{"compound": "Li4Bi2O5", "space_group": "Cmcm", "method": "r2SCAN", "volume [Å³/atom]": 12.8}
{"compound": "Na2Ga3N3", "space_group": "P3m1", "method": "r2SCAN", "volume [Å³/atom]": 15.5}
{"compound": "AgSnF5", "space_group": "I-4", "method": "HSE06", "calculated least direct gap [eV]": 3.70}
{"compound": "rock-salt PbS", "observed": "density 7.4 g/cm³ (galena), cohesive energy 574.2 kJ/mol (298.15 K, atomisation enthalpy at 298 K)", "method": "r²SCAN+rVV10", "density [g/cm³]": 7.58, "cohesive energy [eV/atom]": 3.76}
{"compound": "dolomite-type BaSn(BO3)2", "method": "r2SCAN", "magnetic moment [μB/atom]": 0.00}
{"compound": "Sr(N3)2", "space_group": "R-3m", "method": "HSE06", "calculated least direct gap [eV]": 5.60}
{"compound": "Sc2NCl2", "space_group": "R-3m", "method": "r²SCAN+rVV10", "formation energy [eV/atom]": -2.34}
{"compound": "RbNbO2", "space_group": "P63/mmc", "method": "HSE06, of the electrons alone, at long wavelengths", "birefringence": 1.111, "refractive index": 2.850}
{"compound": "B4 MgS", "observed": "MgS (cubic, Fm-3m): density 2.68 g/cm³ (298 K)", "method": "PBEsol", "density [g/cm³]": 2.08}
{"compound": "CsCrI3", "space_group": "C2/c", "method": "r²SCAN+rVV10", "magnetic moment [μB/atom]": 0.00}
{"compound": "WO3", "space_group": "Cmcm", "method": "r²SCAN+rVV10", "remark": "without LO-TO splitting", "highest zone-center phonon [cm-1]": 1015}
{"compound": "CaAgPb", "space_group": "P-6m2", "method": "r2SCAN", "formation energy [eV/atom]": -0.46}